* Ba2La(CO3)3F (space group P21/m): r2SCAN meta-GGA elastic constant (C44) 38.5 GPa, elastic constant (C55) 25.5 GPa, elastic constant (C66) 27.1 GPa, elastic constant (C15) -7.2 GPa, elastic constant (C25) -5.1 GPa, elastic constant (C35) -2.9 GPa
* tetragonal AgAl3As2Te2 (space group P-4m2): r2SCAN+rVV10 elastic constant (C11) 108 GPa, elastic constant (C12) 28.0 GPa, elastic constant (C13) 49.0 GPa, elastic constant (C33) 89.9 GPa, elastic constant (C44) 26.0 GPa, elastic constant (C66) 17.4 GPa
* monoclinic Sc8As3Se4 (space group C2/m): r2SCAN meta-GGA elastic constant (C44) 42.1 GPa, elastic constant (C55) 41.2 GPa, elastic constant (C66) 39.6 GPa, elastic constant (C15) 0.8 GPa, elastic constant (C25) 1.0 GPa, elastic constant (C35) 0.9 GPa
* orthorhombic intermetallic NbNiRu (space group Amm2): r2SCAN meta-GGA elastic constant (C44) 132 GPa, elastic constant (C55) 89.1 GPa, elastic constant (C66) 130 GPa
* tetragonal barium lanthanum ruthenium germanide BaLaRu2Ge2 (space group P4mm): r2SCAN meta-GGA elastic constant (C11) 142 GPa, elastic constant (C12) 52.8 GPa, elastic constant (C13) 20.9 GPa, elastic constant (C33) 29.6 GPa, elastic constant (C44) 15.4 GPa, elastic constant (C66) 69.6 GPa
* ZrTiCu2Ge4 (space group P4mm): r2SCAN meta-GGA elastic constant (C11) 216 GPa, elastic constant (C12) 86.5 GPa, elastic constant (C13) 86.5 GPa, elastic constant (C33) 185 GPa, elastic constant (C44) 90.3 GPa, elastic constant (C66) 94.5 GPa
* rhombohedral zinc indium telluride Zn3In2Te6 (space group R3): r2SCAN+rVV10 elastic constant (C11) 66.7 GPa, elastic constant (C12) 27.6 GPa, elastic constant (C13) 16.7 GPa, elastic constant (C33) 79.2 GPa, elastic constant (C44) 15.1 GPa, elastic constant (C14) 0.0 GPa
* orthorhombic calcium molybdenum oxide CaMo2O4 (space group Pmmn): r2SCAN+U elastic constant (C44) 43.6 GPa, elastic constant (C55) 49.3 GPa, elastic constant (C66) 24.4 GPa
* monoclinic intermetallic LaMg11Pt (space group C2/m): r2SCAN meta-GGA elastic constant (C46) -1.1 GPa
* orthorhombic Ti3PdPt2In2Al (space group Amm2): r2SCAN meta-GGA elastic constant (C11) 182 GPa, elastic constant (C12) 108 GPa, elastic constant (C13) 116 GPa, elastic constant (C22) 259 GPa, elastic constant (C23) 118 GPa, elastic constant (C33) 248 GPa
* rhombohedral Y8Si3Te4S (space group R-3m): r2SCAN+rVV10 elastic constant (C11) 128 GPa, elastic constant (C12) 34.0 GPa, elastic constant (C13) 47.3 GPa, elastic constant (C33) 116 GPa, elastic constant (C44) 58.5 GPa, elastic constant (C14) -18.8 GPa
* cubic intermetallic MnNiPtAl (space group F-43m): r2SCAN meta-GGA (remark: elastically unstable) elastic constant (C11) 115 GPa, elastic constant (C12) 209 GPa, elastic constant (C44) 106 GPa
* tetragonal intermetallic Sc5NiAl4 (space group P4/mmm): r2SCAN meta-GGA elastic constant (C11) 119 GPa, elastic constant (C12) 70.8 GPa, elastic constant (C13) 78.0 GPa, elastic constant (C33) 95.7 GPa, elastic constant (C44) 76.4 GPa, elastic constant (C66) 90.1 GPa
* C12H8N4NiO2 (space group P21/c): r2SCAN+rVV10 elastic constant (C44) 41.9 GPa, elastic constant (C55) 23.4 GPa, elastic constant (C66) 15.6 GPa, elastic constant (C15) 20.9 GPa, elastic constant (C25) 22.7 GPa, elastic constant (C35) 27.8 GPa
* ZrPt2Cu2 (space group C2/m): r2SCAN meta-GGA elastic constant (C11) 238 GPa, elastic constant (C12) 173 GPa, elastic constant (C13) 142 GPa, elastic constant (C22) 253 GPa, elastic constant (C23) 158 GPa, elastic constant (C33) 298 GPa
* tetragonal Ba10Sb4O3 (space group I4/mmm): r2SCAN+rVV10 elastic constant (C11) 79.1 GPa, elastic constant (C12) 25.1 GPa, elastic constant (C13) 26.3 GPa, elastic constant (C33) 66.0 GPa, elastic constant (C44) 20.3 GPa, elastic constant (C66) 23.7 GPa
* orthorhombic Ag2SnTe2Se (space group Cmc2_1): r2SCAN+rVV10 elastic constant (C11) 59.9 GPa, elastic constant (C12) 39.1 GPa, elastic constant (C13) 34.8 GPa, elastic constant (C22) 60.6 GPa, elastic constant (C23) 33.0 GPa, elastic constant (C33) 74.1 GPa
* ZrAuAl2 (space group Cmcm): r2SCAN meta-GGA elastic constant (C11) 211 GPa, elastic constant (C12) 99.4 GPa, elastic constant (C13) 105 GPa, elastic constant (C22) 220 GPa, elastic constant (C23) 73.7 GPa, elastic constant (C33) 192 GPa
* Sc3Mg12Zr (space group P4/mmm): r2SCAN meta-GGA elastic constant (C11) 91.6 GPa, elastic constant (C12) 8.3 GPa, elastic constant (C13) 45.4 GPa, elastic constant (C33) 54.4 GPa, elastic constant (C44) 60.1 GPa, elastic constant (C66) 26.4 GPa
* monoclinic CH3KO4S (space group P2_1/c): r2SCAN+rVV10 elastic constant (C44) 12.5 GPa, elastic constant (C55) 10.4 GPa, elastic constant (C66) 9.6 GPa, elastic constant (C15) -2.1 GPa, elastic constant (C25) 1.5 GPa, elastic constant (C35) 2.9 GPa
* orthorhombic yttrium aluminum titanium oxide YAlTiO5 (space group Pbam): r2SCAN meta-GGA elastic constant (C11) 234 GPa, elastic constant (C12) 132 GPa, elastic constant (C13) 131 GPa, elastic constant (C22) 366 GPa, elastic constant (C23) 127 GPa, elastic constant (C33) 351 GPa
* Cu2GeSiTe4 (space group Fmm2): r2SCAN+rVV10 elastic constant (C44) 23.3 GPa, elastic constant (C66) 17.8 GPa
* triclinic MgMn4Si8O22 (space group P1): r2SCAN+U elastic constant (C45) 8.9 GPa, elastic constant (C46) 0.5 GPa, elastic constant (C56) -17.4 GPa
* tetragonal scandium nickel antimonide ScNi5Sb (space group P4/mmm): r2SCAN meta-GGA elastic constant (C11) 191 GPa, elastic constant (C12) 120 GPa, elastic constant (C13) 130 GPa, elastic constant (C33) 215 GPa, elastic constant (C44) 76.4 GPa, elastic constant (C66) 78.4 GPa
* triclinic potassium bismuth oxide K3BiO4 (space group P-1): r2SCAN meta-GGA elastic constant (C44) 20.3 GPa, elastic constant (C55) 13.7 GPa, elastic constant (C66) 21.7 GPa, elastic constant (C14) -2.5 GPa, elastic constant (C15) 8.6 GPa, elastic constant (C16) 0.8 GPa
* tetragonal barium zinc indium germanide Ba2Zn3InGe4 (space group P-4m2): r2SCAN meta-GGA elastic constant (C11) 90.9 GPa, elastic constant (C12) 50.0 GPa, elastic constant (C13) 32.8 GPa, elastic constant (C33) 105 GPa, elastic constant (C44) 44.8 GPa, elastic constant (C66) 34.2 GPa
* SrFe4Sn6 (space group Fmm2): r2SCAN meta-GGA elastic constant (C11) 103 GPa, elastic constant (C12) 49.3 GPa, elastic constant (C13) 45.6 GPa, elastic constant (C22) 89.0 GPa, elastic constant (C23) 49.7 GPa, elastic constant (C33) 123 GPa
* orthorhombic uranium molybdenum boride UMoB4 (space group Cmmm): r2SCAN meta-GGA elastic constant (C11) 551 GPa, elastic constant (C12) 46.1 GPa, elastic constant (C13) 137 GPa, elastic constant (C22) 496 GPa, elastic constant (C23) 138 GPa, elastic constant (C33) 402 GPa
* orthorhombic intermetallic Mg2AgSn2 (space group Cmmm): r2SCAN meta-GGA (remark: elastically unstable) elastic constant (C44) 14.7 GPa, elastic constant (C55) 17.6 GPa, elastic constant (C66) -18.8 GPa
* monoclinic Cu2ZrTeSeS (space group C2/m): r2SCAN meta-GGA elastic constant (C11) 88.9 GPa, elastic constant (C12) 33.9 GPa, elastic constant (C13) 30.4 GPa, elastic constant (C22) 107 GPa, elastic constant (C23) 29.9 GPa, elastic constant (C33) 54.7 GPa
* triclinic Tl2Cu3(SeO3)6 (space group P-1): r2SCAN meta-GGA elastic constant (C24) -0.5 GPa, elastic constant (C25) -0.4 GPa, elastic constant (C26) 14.9 GPa, elastic constant (C34) -4.4 GPa, elastic constant (C35) -4.6 GPa, elastic constant (C36) 9.5 GPa
* orthorhombic barium copper selenide BaCu2Se2 (space group Fddd): r2SCAN meta-GGA elastic constant (C11) 71.1 GPa, elastic constant (C12) 64.5 GPa, elastic constant (C13) 33.2 GPa, elastic constant (C22) 86.9 GPa, elastic constant (C23) 41.0 GPa, elastic constant (C33) 121 GPa